DFT results

CHF3 adsorbed on the clean In0.5Ga0.5As(110) surface, molecular adsorbate, areal density 0.69 nm⁻² | rev-vdW-DF2//r2SCAN+rVV10 (remark: the same calculation in r2SCAN+rVV10 missed its lab check; the alloy is an ordered stand-in) | adsorption energy (negative if bound): -0.21 eV
amorphous InGaZnO4 with 6.9 OH/nm², band of the O-H stretch of hydrogen-bonded OH bonded to two Zn (one mode per cell) at the reacting site after the step O-H* + Si(OEt)4 → O-Si(OEt)3* + EtOH, supercell cross-section 1.2 nm² | r2SCAN+rVV10 (remark: such values missed their lab check in r2SCAN+rVV10; one small patch, and a learned potential made the glass; the product may have lower forms; rough for a hydrogen-bonded group) | anharmonic wavenumber (Morse estimate): 3347 cm-1
amorphous gallium zinc oxide with an atomic Ga:Zn ratio of 1:1, O atom (bonded to 2 Ga and 2 Zn; 3.75 Å from the defect) at interstitial H (charge -1; as a hydroxyl; nearest metals Zn at 2.2 Å, Zn at 2.4 Å, Ga at 2.5 Å, Ga at 3.0 Å and Ga at 3.0 Å) | r2SCAN (remark: such values missed their lab check; a learned potential made the glass; metals trap two of the electrons; includes a lasting rearrangement of the glass; the sign means little, as η is near 1) | quadrupole coupling C_Q of ¹⁷O: -1.98 MHz | field-gradient asymmetry η: 0.97
Sn-N cleavage by F⁻(aq) in SnF3-NHSn(OH)3 (oxidized Sn nitride surface, cluster model), 3 additional explicit H₂O, etchant at 1 mol L⁻¹, path starting with binding of the new group at the metal center | ωB97M-V/SMD//B3LYP-D4 (remark: this method missed its lab check; includes the metal's uptake of water; the metal may hold too few waters; forms with a further bridge, which can be much lower, were left out) | Gibbs energy of the reactant complex relative to the separated reactants (25 °C): -162.8 kJ/mol | Gibbs energy of the first transition state relative to the separated reactants (Sn-F forms, 25 °C): -129.5 kJ/mol | Gibbs energy of the intermediate relative to the separated reactants (with the bond whole and a new group other than water on the metal, 25 °C): -208.4 kJ/mol | Gibbs energy of the second transition state relative to the separated reactants (Sn-O forms and Sn-N breaks, 25 °C): -102.9 kJ/mol | Gibbs energy of the product complex relative to the separated reactants (25 °C): -203.8 kJ/mol